Simulation summary

1. Cs2ZrF6 (Fm-3m): PBE crystal density 3.66 g/cm^3, formation energy with respect to competing phases 19 meV/atom, cohesive energy 5.03 eV/atom
2. F7FeNaNi (C2/c, no. 15): r2SCAN+U crystal density 3.34 g/cm^3, formation energy with respect to competing phases 42 meV/atom